Computed values

Formula; Space group; System; Method; Result
ScBaO2I; Cmcm; (1 0 0) slab, 9.1-Å-thick slab; DFT-PBEsol; "mean distance to the nearest neighbour 2.359 Å; distance between the film's outermost nuclei 8.595 Å; shortest distance between two atoms 1.892 Å"
BiScSn2Sb2Te8; -; 2D slab; DFT-PBEsol; "mean distance to the nearest neighbour 2.972 Å; height between the outermost atoms 11.01 Å; lattice constant a 4.268 Å; lattice constant b 7.421 Å; mean distance from Bi to its 6 nearest neighbours 3.123 Å; mean distance from Sc to its 6 nearest neighbours 2.948 Å"
MoGeSi; I4mm; (1 1 0) slab, 9.2-Å-thick slab; DFT-PBEsol; "mean distance to the nearest neighbour 2.554 Å; distance between the film's outermost nuclei 7.086 Å; shortest distance between two atoms 2.502 Å"
CaPbO2; Pmma; (1 0 0) slab, 9.8-Å-thick slab; DFT-PBE; "mean distance to the nearest neighbour 2.308 Å; distance between the film's outermost nuclei 7.672 Å; shortest distance between two atoms 2.249 Å"
ordered PbSn0.5Ge0.5S2; Pm; 2D slab, 2L; rev-vdW-DF2; "mean distance to the nearest neighbour 2.601 Å; height between the outermost atoms 19.85 Å; mean spacing of the layers 11.34 Å"
rock-salt InN; Fm-3m; (001) surface, 16.3 Å film; DFT-PBEsol; "mean distance to the nearest neighbour 2.309 Å; distance between the film's outermost nuclei 13.90 Å; shortest distance between two atoms 2.298 Å"
NiAs-type manganese antimonide; -; (10-10) slab, 14.2-Å-thick slab; DFT-PBE; "mean distance to the nearest neighbour 2.722 Å; distance between the film's outermost nuclei 12.99 Å; shortest distance between two atoms 2.694 Å"
Mo2WS4Te2; -; 2D slab; DFT-PBEsol; "mean distance to the nearest neighbour 2.454 Å; height between the outermost atoms 3.931 Å; lattice constant a 3.259 Å; lattice constant b 16.72 Å; mean distance from Te to its 3 nearest neighbours 2.704 Å"